Calculated properties

## the reaction Ir(C2H4)2(Cp)* → Ir(cyclo[CCHCHCHCH])(C2H4)2* + H* on Ir(111)
harmonic transition-state theory on r2SCAN+rVV10//rev-vdW-DF2 results
remark: the same calculation in rev-vdW-DF2 missed its lab check on barriers; the barrier may be too low, as DFT didn't follow the whole path; no saddle, as the path falls straight to the products
log10 of the forward rate constant in s⁻¹ (200 °C): 11.8
log10 of the forward rate constant in s⁻¹ (300 °C): 12.1
log10 of the forward rate constant in s⁻¹ (400 °C): 12.2

## reaction Ru(CH2CHCHCH2)(PhEt)* → Ru(CH2CHCHCH2)* + PhEt* on Ru(10-15) precovered with 5.9 O per nm², 1.69 nm² cell, PhEt: ethylbenzene
harmonic transition-state theory on r2SCAN+rVV10//rev-vdW-DF2 results
remark: the same calculation in rev-vdW-DF2 missed its lab check on clean surfaces' barriers; the layer rearranges into a higher form than its reference, and a lower one may exist; the search may have missed a lower arrangement of the layer; a lower path, on which other bonds change too, may exist; only an estimate, as no saddle converged; may be too fast, as any rise to the separated fragments isn't counted
log10 of the forward rate constant in s⁻¹ (200 °C): 6.5
log10 of the forward rate constant in s⁻¹ (300 °C): 7.6
log10 of the forward rate constant in s⁻¹ (400 °C): 8.3
log10 of the reaction probability per collision from the gas (300 °C, if the layer doesn't block it): 0.0

## surface reaction Rh(C2H4)2_ads → Rh(C2H4)_ads + C2H4_ads over Rh(100)
harmonic transition-state theory on r2SCAN+rVV10//rev-vdW-DF2 results
remark: the same calculation in rev-vdW-DF2 missed its lab check on barriers
log10 of the forward rate constant in s⁻¹ (200 °C): 10.3
log10 of the forward rate constant in s⁻¹ (300 °C): 10.8
log10 of the forward rate constant in s⁻¹ (400 °C): 11.2
log10 of the backward rate constant in s⁻¹ (300 °C, per site at unit coverages): 10.8

## reaction Mo(CH2CHCH2)Cp(CO)2* + O* → Mo(cyclo[CCHCHCHCH])(CH2CHCH2)(CO)2* + OH* on Mo(111)
harmonic transition-state theory on optB88-vdW//rev-vdW-DF2 results
remark: the same calculation in rev-vdW-DF2 missed its lab check on barriers
log10 of the forward rate constant in s⁻¹ (200 °C, per site at unit coverages): 6.2
log10 of the forward rate constant in s⁻¹ (300 °C, per site at unit coverages): 7.4
log10 of the forward rate constant in s⁻¹ (400 °C, per site at unit coverages): 8.2
log10 of the backward rate constant in s⁻¹ (300 °C, per site at unit coverages): 10.5